Simulation summary

SbS (space group P3̄m1), applied [112̄0]–[0001] shear of +2.25% by vdW-DF-C09 → strain energy per atom 1.440 meV/atom, stress in shear 0.840 GPa
potassium calcium bromide (space group R3̄) by DFT-LDA (remark: doubtful: it includes the strain energy of another functional's geometry) → E_f -2.20 eV per atom
Ga₂NAs (space group P3m1), (0001) in-plane biaxial strain of -1% by r2SCAN meta-GGA → electrical resistivity at 300 K 39.1 μΩ cm
Ti₂V₃Mn (space group R3̄m) by DFT-LDA → calculated energy gap 0.00 eV
brownmillerite Sr2In2O5 (space group Ima2), -0.8% uniaxial strain along [100] by HSE06 hybrid DFT → calculated energy gap 2.35 eV
YbCu₂Si₂ (space group I4/mmm) by DFT (PBEsol) → E_f -0.53 eV per atom
NbMo₄ (space group R3̄m) by PET-OMat-S (machine-learned potential) → E_f -0.06 eV per atom
wurtzite indium(III) nitride, applied [11̄00]–[112̄0] shear of +3.6% by PBEsol on HSE06 bands with spin–orbit coupling (remark: doubtful) → μ_h (300 K, directional average) 113.7 cm2/V·s; vs experimental value: unstrained InN (wurtzite, P63mc): hole mobility 30 cm²/(V s) (300 K)
ordered TlCd₀.₅Zn₀.₅F₃ (space group P4/mmm), 6 GPa by DFT (PBEsol) → calculated lowest direct bandgap 3.856 eV
Hf2NbTe2 (space group I4/mmm) by optB88-vdW → E_f -0.62 eV per atom
K₂CaMgP₂ (space group P4̄m2) by TASK → electron effective mass 0.32 m0
SnZrCl₆ (space group R3̄) by SOGGA → E_f -1.51 eV per atom
HfTiMnIr (space group P4mm) by MS-PBEl → atomic volume 15.0 Å^3/atom
CaRuPtSi₂ (space group I4̄m2) by HSE06 hybrid DFT → elastic constant C33 215.4 GPa, elastic constant C44 82.00 GPa, VRH Poisson's ratio 0.228, longitudinal sound velocity v_l (polycrystalline) 5.829 km s⁻¹, shear sound speed (polycrystalline) 3.460 km s⁻¹, Debye temperature (elastic) 446.0 K
ScCoFeGe₂ (space group I4̄m2), (001) in-plane biaxial strain of -1.5% by HSE06 hybrid DFT → min. optical phonon freq. at Γ (imag. as negative) 138.0 cm^-1
LaMn2AlGaB (space group P4mm) by DFT (PBEsol) (remark: without LO-TO splitting) → highest-frequency Γ mode without LO–TO splitting 659 cm^-1